DFT results

isolated Rh adatom on Ru(0001) at an A step (square microfacet); transition-state theory on RPBE with PBEsol's prefactor (remark: the same calculation in r2SCAN+rVV10 missed its lab check on barriers); rate per path of hopping on the terrace (25 °C) 45000 s⁻¹; rate per path of hopping on the terrace (100 °C) 1.7e+06 s⁻¹; rate per path of hopping on the terrace (250 °C) 1.1e+08 s⁻¹; rate per path of hopping on the terrace (400 °C) 1.1e+09 s⁻¹
individual Ru adatom at the Ni(111) B-step with triangular microfacets; transition-state theory on RPBE (remark: the same calculation in r2SCAN+rVV10 missed its lab check on barriers; the adatom is metastable, as it's lower once it enters or rearranges the surface; only a scale, as the barrier is under 3 kT); rate per path of hopping on the terrace (100 °C) 1.6e+11 s⁻¹; rate per path of hopping on the terrace (250 °C) 3.3e+11 s⁻¹; rate per path of hopping on the terrace (400 °C) 5e+11 s⁻¹
single Rh adatom at a B-type step on Rh(111) with Si in every other edge site; transition-state theory on PBEsol (remark: the same calculation in r2SCAN+rVV10 missed its lab check on barriers; the added element's arrangement is assumed); rate per path of hopping on the terrace (25 °C) 1.5e+09 s⁻¹; rate per path of hopping on the terrace (100 °C) 6.4e+09 s⁻¹; rate per path of hopping on the terrace (250 °C) 3.4e+10 s⁻¹; rate per path of hopping on the terrace (400 °C) 8.7e+10 s⁻¹
single Ir adatom at an A-type step on Ir(111) with Mg in every other edge site; transition-state theory on r2SCAN+rVV10 (remark: this method missed its lab check on barriers; the adatom is metastable, as it's lower once it enters or rearranges the surface; the added element's arrangement is assumed); rate per path of hopping on the terrace (25 °C) 31000 s⁻¹; rate per path of hopping on the terrace (100 °C) 1.2e+06 s⁻¹; rate per path of hopping on the terrace (250 °C) 7.9e+07 s⁻¹; rate per path of hopping on the terrace (400 °C) 8.1e+08 s⁻¹
isolated Cu adatom at an Ti-alloyed close-packed step edge on Cu(100) (Ti in alternate edge sites); transition-state theory on r2SCAN+rVV10 with PBEsol's prefactor (remark: this method missed its lab check on barriers; the added element's arrangement is assumed); rate per path of hopping on the terrace (25 °C) 35 s⁻¹; rate per path of hopping on the terrace (100 °C) 5700 s⁻¹; rate per path of hopping on the terrace (250 °C) 1.9e+06 s⁻¹; rate per path of hopping on the terrace (400 °C) 4.8e+07 s⁻¹
Au adatom at a close-packed Mo(110) step; transition-state theory on RPBE with r2SCAN+rVV10's prefactor (remark: the same calculation in r2SCAN+rVV10 missed its lab check on barriers); rate per path of hopping on the terrace (25 °C) 1.8e+09 s⁻¹; rate per path of hopping on the terrace (100 °C) 6.1e+09 s⁻¹; rate per path of hopping on the terrace (250 °C) 2.4e+10 s⁻¹